Cu$_4$Hg$_2$SnPbSe$_8$ (space group Imm2, #44) by DFT (PBEsol) -> electronic density of states near the Fermi level (within about 0.4 eV) 0.398 states/eV per atom, mixing energy relative to Cu$_2$HgSnSe$_4$ and Cu$_2$HgPbSe$_4$ in the Amm2 structure -1.714 meV per atom
Y$_3$Cu (space group P4/mmm, #123), Au-on-Cu substitution, Au doping level: 25% by DFT (LDA) -> electronic density of states near the Fermi level (within about 0.4 eV) 1.382 states/eV per atom
MgRh$_2$PtB (space group P4/mmm, #123) by r2SCAN+D3(BJ) -> electronic density of states near the Fermi level (within about 0.4 eV) 0.586 states/eV per atom
YCu$_6$O$_8$ (space group Fm$\bar{3}$m, #225), B-on-O substitution, 1 out of 32 by hybrid DFT (HSE06) -> electronic density of states near the Fermi level (within about 0.4 eV) 0.294 states/eV per atom
Pt$_2$Si (space group P$\bar{6}$2m, #189) by v2-sregTM -> electronic density of states near the Fermi level (within about 0.4 eV) 0.210 states/eV per atom
V$_9$Mo$_2$ (space group C2/m, #12), Zr-on-vanadium substitution (site 3 of 5), Zr doping level: 11.1% by WC -> electronic density of states near the Fermi level (within about 0.4 eV) 1.353 states/eV per atom
Au$_4$AgCu$_2$Sn$_5$ (space group P3m1, #156), neutral Sn vacancy defect (site 2 of 5), supercell of 36 atoms by hybrid DFT (HSE06) -> electronic density of states near the Fermi level (within about 0.4 eV) 0.321 states/eV per atom
AuCu2Zn (space group P4/mmm), neutral Au-on-Cu antisite, 32-atom cell by DFT (r2SCAN) -> electronic density of states near the Fermi level (within about 0.4 eV) 0.290 states/eV per atom
CaPdIn$_5$ (space group P4/mmm, #123), neutral In on the Ca site, supercell of 28 atoms by r2SCAN+SOC -> electronic density of states near the Fermi level (within about 0.4 eV) 0.368 states/eV per atom
Mg14ZrNi (space group P-6m2), neutral Mg vacancy (next to 10 Mg and 2 Zr), 32-atom cell by DFT (r2SCAN) -> electronic density of states near the Fermi level (within about 0.4 eV) 0.497 states/eV per atom
Ge2BiInTe5 (space group P3m1) by mTASK -> electronic density of states near the Fermi level (within about 0.4 eV) 0.242 states/eV per atom
V2Ru3Ir3 (space group P-6m2), Cu substituting for Ir, 1 in 9 by DFT (r2SCAN) -> electronic density of states near the Fermi level (within about 0.4 eV) 0.960 states/eV per atom